compound, space group, method, result
Cd₂Zn₂TeSe₃, C2, r²SCAN+rVV10, "rms displacement at 298 K (Cd, a) 0.140 Å; rms displacement at 298 K (Cd, b) 0.135 Å; rms displacement at 298 K (Cd, c) 0.135 Å; rms displacement at 298 K (Zn, a) 0.124 Å; rms displacement at 298 K (Zn, b) 0.127 Å; rms displacement at 298 K (Zn, c) 0.127 Å"
Cu₂HgSiTe₃Se, Cm, r²SCAN+rVV10, "rms displacement at 298 K (Si, a) 0.100 Å; rms displacement at 298 K (Si, b) 0.099 Å; rms displacement at 298 K (Si, c) 0.097 Å; rms displacement at 298 K (Te, a) 0.109 Å; rms displacement at 298 K (Te, b) 0.105 Å; rms displacement at 298 K (Te, c) 0.111 Å"
CoPO4, Pna21, r²SCAN+U, "rms displacement at 298 K (Co, a) 0.120 Å; rms displacement at 298 K (Co, b) 0.121 Å; rms displacement at 298 K (Co, c) 0.133 Å; rms displacement at 298 K (P, a) 0.118 Å; rms displacement at 298 K (P, b) 0.117 Å; rms displacement at 298 K (P, c) 0.123 Å"
AgAlTeSe, I2₁2₁2₁, r²SCAN+rVV10, "rms displacement at 298 K (Ag, a) 0.198 Å; rms displacement at 298 K (Ag, b) 0.174 Å; rms displacement at 298 K (Ag, c) 0.185 Å; rms displacement at 298 K (Al, a) 0.117 Å; rms displacement at 298 K (Al, b) 0.119 Å; rms displacement at 298 K (Al, c) 0.115 Å"
BiSb3Te6, Cm, r²SCAN+rVV10, "rms displacement at 298 K (Te, a) 0.112 Å; rms displacement at 298 K (Te, b) 0.104 Å; rms displacement at 298 K (Te, c) 0.114 Å"
NbOF₃, Aem2, r²SCAN+rVV10, "rms displacement at 298 K (F, a) 0.121 Å; rms displacement at 298 K (F, b) 0.115 Å; rms displacement at 298 K (F, c) 0.124 Å"
YMn₃(BO₃)₄, R3, r²SCAN+U, "rms displacement at 298 K (Y, c) 0.071 Å; rms displacement at 298 K (Y, perpendicular to c) 0.073 Å; rms displacement at 298 K (Mn, c) 0.067 Å; rms displacement at 298 K (Mn, perpendicular to c) 0.064 Å; rms displacement at 298 K (B, c) 0.085 Å; rms displacement at 298 K (B, perpendicular to c) 0.068 Å"
Cu₂ZnGeTe₂S₂, Fmm2, r²SCAN, "rms displacement at 298 K (Cu, a) 0.129 Å; rms displacement at 298 K (Cu, b) 0.121 Å; rms displacement at 298 K (Cu, c) 0.127 Å; rms displacement at 298 K (Zn, a) 0.126 Å; rms displacement at 298 K (Zn, b) 0.112 Å; rms displacement at 298 K (Zn, c) 0.118 Å"
Ag₂HgSnTe₃S, Cm, r²SCAN+rVV10, "rms displacement at 298 K (S, a) 0.125 Å; rms displacement at 298 K (S, b) 0.156 Å; rms displacement at 298 K (S, c) 0.131 Å"
AgMgGaTe₃, Cm, r²SCAN+rVV10, "rms displacement at 298 K (Ag, a) 0.175 Å; rms displacement at 298 K (Ag, b) 0.186 Å; rms displacement at 298 K (Ag, c) 0.173 Å; rms displacement at 298 K (Mg, a) 0.145 Å; rms displacement at 298 K (Mg, b) 0.148 Å; rms displacement at 298 K (Mg, c) 0.140 Å"
Mn₂NbO₃(PO₄), Cm, r²SCAN+U, "rms displacement at 298 K (Mn, a) 0.084 Å; rms displacement at 298 K (Mn, b) 0.093 Å; rms displacement at 298 K (Mn, c) 0.100 Å; rms displacement at 298 K (Nb, a) 0.065 Å; rms displacement at 298 K (Nb, b) 0.077 Å; rms displacement at 298 K (Nb, c) 0.066 Å"
Na₃VO₄·3H₂O, R3, r²SCAN, "rms displacement at 298 K (Na, c) 0.119 Å; rms displacement at 298 K (Na, perpendicular to c) 0.124 Å; rms displacement at 298 K (V, c) 0.083 Å; rms displacement at 298 K (V, perpendicular to c) 0.085 Å; rms displacement at 298 K (O, c) 0.108 Å; rms displacement at 298 K (O, perpendicular to c) 0.114 Å"